{"compound": "reaction RuO(EtCp)* → Ru(EtCp)* + O* on Ru(10-15) precovered with 11.8 O per nm²", "system": "1.35 nm² surface supercell", "method": "rev-vdW-DF2", "remark": "the layer rearranges into a higher form than its reference, and a lower one may exist; the search may have missed a lower arrangement of the layer", "r(Ru···O) of the scissile bond in the transition structure [Å]": 2.51, "TS imaginary mode frequency with a frozen slab (absolute value) [cm⁻¹]": 138, "net adsorbate charge at the transition state from Bader analysis [e]": 0.05, "ZPE difference between transition state and initial state [eV]": -0.03}